Calculated properties

When HfFeAl5 (space group P4/mmm) is calculated with r²SCAN, the Fermi-level DOS including spin-orbit effects is 0.42 per eV per atom and the cohesive energy E<sub>c</sub> including the spin-orbit interaction is 4.42 eV per atom.
When Au4 Ga1 Sc2 Zn1 (space group R-3m) is calculated with r²SCAN, the Fermi-level DOS including spin-orbit effects is 0.42 per eV per atom.
When Ga1 Pt3 Rh1 (space group Cmcm) is calculated with r²SCAN, the Fermi-level DOS including spin-orbit effects is 0.77 per eV per atom.
When Hf4PdPt (space group P4/mmm) is calculated with r²SCAN, the Fermi-level DOS including spin-orbit effects is 0.51 per eV per atom.